formula, symmetry, system, method, remark, result
Sn3Pb4S7, Imm2, "[100] axis strained by -4.5%, remaining dimensions unchanged", PBEsol, -, strain energy Es 17.31 meV/atom; uniaxial stress σ (positive in tension) -5.154 GPa
sodium octafluorotantalate (Na3TaF8), C2/c, "+2% (100) biaxial strain, out-of-plane dimension fixed", r2SCAN, doubtful, electron band mass 7.40 m_0
C5H4N2S2, P2_1/m, -, HSE06+D3(BJ), -, theoretical band gap 1.57 eV
Pt2Co3, P-3m1, -, BLYP, -, enthalpy of formation 0.28 eV atom⁻¹
chromium diarsenide (CrAs2), Pnn2, at 2.5 GPa, PBEsol, -, theoretical band gap 0.00 eV
Mg3Cd3TeS3Se2, Cm, -, revM06, -, theoretical band gap 3.50 eV
Hg2Cd2S3Se, P4/mmm, -, PBEsol, -, volume 20.8 Å3/atom
SnClI, Pnma, +0.5% uniaxial deformation along [010], r2SCAN+rVV10, -, strain energy Es 0.041 meV/atom; uniaxial stress σ (positive in tension) 0.111 GPa